formula, case, method, remark, Gibbs free energy barrier at 25 °C (largest rise from the reactants or any preceding minimum) [kJ/mol], log10 of the pseudo-first-order Eyring rate constant per bond in s⁻¹ at 25 °C and 1 mol/L preassociated etchant
the aqueous cleavage of the Si-O bond of Si(OSiH3)2(CH3)-OSiH3 (a cluster model of a low-k organosilicate) by F⁻ with NH4⁺, "3 further explicit waters, etchant at 1 mol/L, its parts already together, associative path", PBE0-D3(BJ)/SMD//B3LYP-D4, this method missed its lab check, 79.9, -1.2